Calculated properties

rhombohedral Ge2SeTe (R3m) | LDA (remark: doubtful: the gap is so narrow that the bands may be inverted) | conduction-band effective mass: 0.19 m_0
monoclinic Bi4Se3STe2 (Pm) | r2SCAN+D3(BJ) (remark: doubtful) | conduction-band effective mass: 0.17 m_0
triclinic ZnGaAlSeS2Te (P1) | vdW-DF3-opt2 (remark: doubtful) | conduction-band effective mass: 0.19 m_0
In4S2Te3Se (P1) | r2SCAN | conduction-band effective mass: 0.17 m_0